Pd2Si [P-62m], dissolved Ni, rich limits set by the pure elements or spontaneous vacancies, ignoring other compounds / PBEsol on r2SCAN geometries (remark: the same calculation in r2SCAN missed its lab check) / equilibrium activation energy for diffusion by the Pd vacancy mechanism, relative to its most stable site (Pd-rich limit): 3.08 eV / equilibrium activation energy for diffusion by the Pd vacancy mechanism, relative to its most stable site (Si-rich limit): 1.89 eV